PET-OMat-S (machine-learned potential) predicts that Sr4P3 (No. 220) has a formation energy of -1.02 eV per atom.
SevenNet-l3i5 (machine-learned potential) predicts that LiNbO2 (P-6m2) has a formation energy of -1.85 eV per atom.
PBE+D3(BJ) predicts that VSbCl (P3m1) (on the lattice of TaSbCl) has a magnetic moment of 0.37 μB per atom.
DFT-PBEsol gives ordered InSb0.75P0.25 (No. 215) (remark: without LO-TO splitting) a highest zone-center phonon of 274 cm⁻¹.
PBE+U predicts that CdMnFe4O8 (No. 216) has a lattice constant a of 8.734 Å.
DFT-PBE predicts that a free-standing 2D crystal of TiSe2 (biaxially strained in plane by -1.2%) has a density of states within about 0.2 eV of the Fermi level of 0.325 states/eV per atom, an energy relative to the unstrained cell of 2.708 meV/atom and a mean in-plane stress, positive in tension of -0.953 N/m.
DFT-PBEsol gives IrPt4Al7 (No. 10) (P = 16 GPa) a density of states within about 0.4 eV of the Fermi level of 0.310 states/eV per atom.
DFT-PBEsol gives NbWCN (No. 156) a volume of 10.6 Å³ per atom.
DFT-PBE predicts that ordered Si0.5Ge0.5 (No. 53) (strained +3% in shear between [100] and [010]) has a computed smallest direct gap of 0.514 eV.
DFT-r2SCAN gives CoMnP (No. 189) (initial space group Amm2) a density of states within about 0.2 eV of the Fermi level of 0.387 states/eV per atom, a spin polarisation near the Fermi level of -47.01 % and a largest spin moment on one atom of 3.253 μB.
DFT-PBEsol predicts that InGa5N6 (No. 8) (-1% equibiaxial strain in (001)) has a computed smallest direct gap of 1.266 eV.
PBE+D4 gives NaInO2 (No. 166) (remark: doubtful; without LO-TO splitting) a highest zone-center phonon of 557 cm⁻¹.
MACE-MPA-0 (machine-learned potential) gives HfWVC3 (No. 164) a lowest optical phonon at the zone centre (negative if imaginary) of 53.93 cm⁻¹.
DFT (LDA) predicts that PdAl2 (Fm-3m) has a computed band gap of 0.00 eV.
DFT-PBE predicts that Ge2CO6 (No. 21) (fixed Si2CO6 cell) has a computed smallest direct gap of 4.060 eV.
DFT (LDA) predicts that WMoSi4 (Cmmm) (-3% biaxial strain in the (100) plane) has a lowest optical phonon at the zone centre (negative if imaginary) of 183.5 cm⁻¹.